Calculated properties

crystal	space group	case	theory	remark	result	experimental value
MgTaIr2	P4/mmm	neutral Mg on the Ir site, supercell size: 32 atoms	LAK	-	density of states N(E) averaged over approximately EF ± 0.4 eV 0.496 states/eV per atom	-
ZrCo2Ni4	-	slab model of the (101) surface, ~11 Å thick, indexed on the ordered crystal's axes, outermost Ni replaced by Pt	HSE	-	density of states N(E) averaged over approximately EF ± 0.2 eV 0.350 states/eV per atom; degree of spin polarisation around EF -26.17 %; largest atomic spin magnetic moment 2.290 μ_B	-
RuCo3Ge3Si	R3	neutral Ge on the Ru site, supercell size: 32 atoms	GGA-PBEsol	-	mean outward relaxation of the nearest neighbours around the defect 0.000 Å; largest host-atom relaxation distance 0.193 Å	-
YCo2P2	P-3m1	neutral P vacancy defect, 30-site supercell, all Δμ = 0 relative to the elemental phases	GGA-PBEsol	-	formation enthalpy 4.45 eV	-
Rh5Pt3	P4/mmm	-	HSE	-	computed VBM–CBM gap 0.00 eV	-
AlP	P42/mnm	(001) surface, 15.6 Å film	HISS	-	computed VBM–CBM gap 2.82 eV	bulk AlP (F-43m): band gap 2.5 eV (0 K)
half-Heusler NbCoGe	-	substitutional Zr on the Nb site, 1 in every 8 substituted	HSE	doubtful: it includes the strain energy of another functional's geometry	energy of substitution 0.37 eV	-
RhPoAt	C2/m	sheet, 2 layers	rev-vdW-DF2	-	ionization potential (IP) 4.37 eV	-
WC-type tantalum nitride	-	-	r²SCAN+rVV10	-	density of states N(E) averaged over approximately EF ± 0.4 eV 0.037 states/eV per atom	-
TiSnS3Se	Pm	2D sheet, 2 layers thick	rev-vdW-DF2	-	cleavage energy Ecl 0.36 J/m^2	-
KCo2Se2	I4/mmm	-	LDA	-	net magnetic moment μ 0.31 μB/atom	-
As8Te3	C2/m	neutral As vacancy defect (site 3 of 4), 33-atom supercell, Te-rich conditions	rMS-RPBEl	doubtful: it includes the strain energy of another functional's geometry	formation enthalpy 0.34 eV	-